gaseous Si(nBu)F2, name: butyldifluorosilicon | ωB97M-V//ωB97X-D3(BJ) | silicon 3p content of the orbital containing the added electron in the relaxed negative ion 42 % | silicon 3s content of the orbital containing the added electron in the relaxed negative ion 25 % | carbon 2p content of the orbital containing the added electron in the relaxed negative ion 12 % | fluorine 2p content of the orbital containing the added electron in the relaxed negative ion 10 % | proportion of the additional electron's orbital in the relaxed negative ion not described by the free atoms' occupied shells 5 % | RMS orbital radius of the additional electron in the relaxed negative ion 1.8 Å
amorphous InGaZnO4, O atom (bonded to 2 Ga and 2 Zn; 2.44 Å from the defect) at interstitial H (charge +1; as a hydroxyl; nearest metals Zn at 2.3 Å, Zn at 2.3 Å, Zn at 2.5 Å, In at 2.6 Å and Ga at 2.9 Å) | r²SCAN (remark: such values missed their lab check; a learned potential made the glass) | ¹⁷O NMR quadrupolar coupling parameter C_Q 4.25 MHz | EFG tensor asymmetry 0.37
α-quartz silicon dioxide, C–Ga complex (CO–GaSi), charge -1, spin 1, about C1 symmetry, nucleus: C with 1 Si at 1.77 Å and 1 Ga at 1.89 Å, part of the defect and with the most spin | PBEsol on HSE06 geometries | ¹³C isotropic hyperfine parameter a_iso 96.7 MHz | anisotropic ¹³C HFC A_aniso (A∥ = A_iso + 2A_aniso) -34.8 MHz | site spin magnetisation (Voronoi-cell integration) 1.649 electrons
In-Ga-O in the amorphous phase (In:Ga at. ratio 1:5), 15 O atoms (those within 4 Å of the defect) at an O vacancy holding one H (charge -1; as H on metal; the missing O was bonded to 1 In and 3 Ga; nearest metals Ga at 1.5 Å, Ga at 2.1 Å, Ga at 2.1 Å, In at 2.3 Å and In at 3.5 Å) | r²SCAN (remark: not checked against measurements; a learned potential made the glass; metals trap two of the electrons, and in HSE06 such forms are almost never as stable as charge +1; without the cell's charged background, about 0.2 eV higher per unit of positive charge) | average O 1s XPS binding-energy shift (initial-state approximation, referenced to the same atoms without the defect) -0.11 eV
polar orthorhombic (Pca21) Hf0.5Zr0.5O2 with Al on 12.5% of the cation sites and compensating vacancies on 3.12% of the O sites, (111) film at 0% biaxial strain, one quasi-random Hf14Zr14Al4O62 cell, single domain, axis 1 the long one and 3 along the polarization as counted from fluorite | r2SCAN+rVV10 (remark: the polar phase is strongly distorted; a more distorted form of the stress-free polar phase is lower; linear only in small strains) | e33^clamped-ion 0.49 C/m2 | internal-strain contribution to the piezoelectric constant e33 -3.82 C/m2 | clamped-ion elastic constant C33 447 GPa
gaseous WSF2, name: difluorosulfidotungsten | ωB97M-V//ωB97X-D3(BJ) | E(cation, optimized) − E(cation, neutral geometry) -0.09 eV | negative-ion energy change on relaxing from the neutral's geometry -0.39 eV
gas-phase reaction Al(C2H5)2(CH3) → Al(C2H5)2 + CH3 | ωB97M-V//PBE0-D3(BJ) in PySCF (remark: not checked against measurements) | heat of reaction, ΔH, at 298 K 355.3 kJ/mol
HfO2:Sc (Pca2₁, 6.25% cation-site substitution, 1.56% of O sites vacant for charge balance), (111) film at -3% biaxial strain, one quasi-random Hf30Sc2O63 cell, single domain, axis 1 the long one and 3 along the polarization as counted from fluorite | PBEsol (remark: not checked against measurements) | substrate-clamped piezoelectric constant d33,f in the out-of-plane direction -2.94 pm/V
TiCl4 adsorbed on Si-terminated TiSi(210) (axes b < c < a) | rev-vdW-DF2 | change in zero-point energy upon adsorption 0.02 eV | sum of net atomic Bader charges over the adsorbate -0.84 e | work function shift on adsorption at 1 adsorbate per 0.97 nm² 0.78 eV | maximum harmonic vibrational wavenumber of the adsorbate 387 cm-1
Li + Tc system (two neutral atoms in free space), lowest electronic state found, spin-unrestricted | scalar-relativistic LDA (remark: unlike r2SCAN's) | number of unpaired electrons (nα − nβ) at r = 0.1 Å 0.00 | number of unpaired electrons (nα − nβ) at r = 0.125 Å 0.00 | number of unpaired electrons (nα − nβ) at r = 0.15 Å 0.00 | number of unpaired electrons (nα − nβ) at r = 1.4 Å 2
V_O defect in the interface region of a-HfO2 on a-In3GaZn2O8, 2.0 Å into the amorphous HfO2 from interface 1, total charge +1, reaction: H in the O vacancy → the vacancy + H on a nearby anion | HSE06 + transition-state theory with a kT/h prefactor (remark: one path at one site in one model; not checked against measurements) | order of magnitude, log10(k/s⁻¹), of the forward rate with zero-point vibrational energy correction at 125 °C -10.9 | order of magnitude, log10(k/s⁻¹), of the forward rate with zero-point vibrational energy correction at 400 °C -0.9
L12 Zr3Al | r²SCAN | unit-cell edge length a 4.377 Å; vs measured: a = 4.381 Å (L1_2)
adsorbed CH2NCH on the Mo–Si-terminated t-MoSi2(110) surface (t = tetragonal) | rev-vdW-DF2 | shortest interfacial C–Si bond, adsorbate C to surface Si 1.86 Å | shortest interfacial C–Mo bond, adsorbate C to surface Mo 2.25 Å | shortest interfacial N–Si bond, adsorbate N to surface Si 1.79 Å | shortest interfacial N–Mo bond, adsorbate N to surface Mo 2.33 Å | d_max(C-H) within the adsorbate 1.10 Å | d_max(C-N) within the adsorbate 1.48 Å
amorphous In-Ga-Zn oxide (In:Ga:Zn = 3:1:2), O atom (bonded to 2 In, 1 Ga and 1 Zn at 2.05 to 2.17 Å), defect-free, quenched sample 5 | HSE06 on r2SCAN geometries (remark: such values missed their lab check; a learned potential made the glass) | ¹⁷O NMR quadrupolar coupling parameter C_Q 2.83 MHz
clean Ir(111), reaction Ti(NMe2)3* → Ti(NMe2)2* + NMe2* (further dissociation; following Ti(NMe2)4 → Ti(NMe2)3* + NMe2*; the grafted Ti is bonded to three Ir of the surface), 1.02 nm² cell | RPBE//r2SCAN+rVV10 (remark: not checked against measurements) | energy of the products relative to the reactants 0.57 eV
Cu_Si in CoSi(100) (Co/Si-terminated, site depth 3.0 Å) | rev-vdW-DF2 (remark: this method missed its lab check on pure metals) | E_seg (vs. equivalent site 4.4 Å deep, negative when this site is preferred) 0.03 eV
ferroelectric LN, Al substitutional on Li (AlLi) | r²SCAN | unpaired-spin count for q = +2 0.0 | unpaired-spin count for q = +1 1
reaction Al(iPr-amd)(CH3)2* → Al(iPr-amd)(CH3)* + CH3* on Cu(111), iPr-amd: N,N'-diisopropylacetamidinate | r2SCAN+rVV10//rev-vdW-DF2 (remark: the same calculation in rev-vdW-DF2 missed its lab check) | transition-state energy relative to the adsorbed reactant 0.56 eV | Ea,app (from the gas-phase reactant) -0.67 eV
freestanding HfO2 membrane with (100) faces and 8 cation layers, derived from the tetragonal P42/nmc polymorph, indexed on a 3.6 × 3.6 × 5.2 Å cell, at -3% biaxial strain, bare | r2SCAN on r2SCAN+rVV10 geometries (remark: not checked against measurements; the film left that phase as it relaxed, and what it became depends on the search) | slab excess energy over the equally strained bulk, divided by the combined area of both faces 1.150 J/m^2 | formation energy from unstrained monoclinic (P21/c) bulk 538.0 meV per cation | size of the vacuum-level shift from one face to the other 0.00 eV
amorphous In-Ga-Zn oxide (In:Ga:Zn = 2:1:2), O atom (bonded to 1 In, 1 Ga and 1 Zn at 1.83 to 2.14 Å), defect-free, quenched sample 2 | HSE06 on r2SCAN geometries (remark: such values missed their lab check; a learned potential made the glass) | ¹⁷O NMR quadrupolar coupling parameter C_Q -3.53 MHz
tellurium-doped P6₃mc GaN with 1.39% substitution on the nitrogen sublattice (6.1×10²⁰ dopant atoms/cm³), periodic array of neutral dopants, at the undoped r2SCAN lattice, no spin-orbit coupling | r²SCAN (remark: not checked against measurements) | dopant-induced VB edge shift (host-core reference) 0.032 eV | spectral weight PKm(k) of the valence band edge state 94 % | projection of the VBM state onto Te 9.1 % | dopant-induced CB edge shift (host-core reference) -0.021 eV | remaining spectral weight at the bottom of the conduction band 96 % | Te contribution to the conduction band minimum 0.4 %
alpha-gallia | HSE06 | on-site force constant of Ga along the softest direction 14.7 eV/Å² | middle eigenvalue of the on-site force-constant matrix of Ga 19.1 eV/Å² | maximum principal value of the onsite force-constant tensor Φii of the gallium atom 19.1 eV/Å²
reaction of the silicon oxynitride model cluster Si(NH2)(OH)2-OSiH3 with aqueous HF2⁻ to break the Si–O bond, 3 further explicit waters, etchant at 1 mol/L, an alternative to the lowest path found, associative path | PBE0-D3(BJ)/SMD//B3LYP-D4 (remark: this method missed its lab check) | effective activation Gibbs energy at 25 °C (maximum rise above the lowest preceding minimum, reactants included) 71.4 kJ/mol
bcc Mo(110) / 7.1 O atoms per nm² / bcc W(110) junction, listed from the bottom up, strained by up to 0.3%, close-packed rows parallel | PBEsol+SOC + Landauer transport (remark: the same calculation in r2SCAN missed its lab check on sharp joins of pure metals; an idealized interface) | area-normalized resistance 1.21 fΩ m² | mean electron reflectivity seen from the lower Mo 62.9 % | 1 − T̄ for electrons incident from the upper W (T̄ = mean transmission probability) 42.3 % | G/A (Landauer) 0.4343 ×10¹⁵ S/m²
trivalent Ge center back-bonded to two Ge atoms and one O atom near the Ge(001)/Al2O3 interface, 0.3 Å into the Ge from interface 2, the lower (001) face of Ge against Al2O3, total charge 0, reaction: Ge• + H2O → Ge-OH + H | RPBE (remark: one path at one site in one model; the bonds that change differ from those named; the released atom ends up bonded, not free; a carrier stays in the bands, so the reacting atoms have another charge; not checked against measurements) | energy barrier from the initial state to the transition state 1.44 eV | Ea,rev 1.19 eV | reaction energy ΔEr (EFS − EIS) 0.25 eV
gaseous SbBr3, name: antimony tribromide | B2GP-PLYP-D3(BJ)//ωB97X-D3(BJ) (remark: not checked against measurements) | IP_vert 9.86 eV | adiabatic ionisation potential (AIP) 9.67 eV | vertical first electron affinity 0.61 eV | EA_ad 2.00 eV | first VDE of the corresponding monoanion 3.57 eV
enolic acetylacetone (acacH) on clean W(110), coverage 0.88 per nm², intact | vdW-DF2 (remark: the same calculation in r2SCAN+rVV10 missed its lab check) | E_slab+ads − E_slab − E_ads,free -1.48 eV
In-Zn-O in the amorphous phase (In:Zn at. ratio 2:1), Zn atom (neighbours O at 1.91, 1.92 and 2.02 Å; H at 1.74 Å; nearest metal In at 3.12 Å; 1.74 Å from the defect) at an O vacancy holding one H (charge -1; as H on metal; the missing O was bonded to 3 In and 1 Zn; nearest metals Zn at 1.8 Å, In at 1.8 Å, In at 2.2 Å, Zn at 2.9 Å and In at 3.2 Å) | LAK on r2SCAN geometries (remark: such values missed their lab check; a learned potential made the glass; it may ionize in a larger cell; metals trap two of the electrons, and in HSE06 such forms are almost never as stable as charge +1) | C_Q (e²qQ/h) of ⁶⁷Zn -20.1 MHz | EFG tensor asymmetry 0.67
gas-phase reaction SiMe2Cl2 + H2O → SiMe2Cl(OH) + HCl | ωB97M(2)//PBE0-D3(BJ) (remark: not checked against measurements; the barrier from the reactants' complex may be much higher) | ΔH^‡ at 298 K for one step, referenced to isolated reactants 68.4 kJ/mol
wurtzite Al0.75Sc0.25N with As on 8.33% of the anion sites, stress-free, one quasi-random Al36Sc12N44As4 cell | r2SCAN+rVV10 (remark: not checked against measurements) | cell parameter a 3.300 Å | c-axis length 5.051 Å
free-standing Hf0.5Zr0.5O2 slab (parent phase: non-polar orthorhombic Pbcn, orientation: (011), cation layers: 8), indexed on a 4.9 × 5.7 × 5.2 Å cell, Hf and Zr in alternate planes, bare | r2SCAN+rVV10 (remark: not checked against measurements; the k-mesh can miss a band edge) | E_vac − E_CBM(bulk) at the surface with the higher vacuum level 2.80 eV | electron affinity E_vac − EC (bulk EC, lower of the two faces' vacuum levels) 2.53 eV
bare Co(0001), reaction Ru(tmm)(CO)3 → Ru(tmm)(CO)2* + CO* (Ru(tmm)(CO)3 = tricarbonyl(trimethylenemethane)ruthenium), 0.84 nm² cell | rev-vdW-DF2//r2SCAN+rVV10 (remark: r2SCAN+rVV10 missed its lab check on barriers) | apparent activation energy relative to the separated reactants -2.40 eV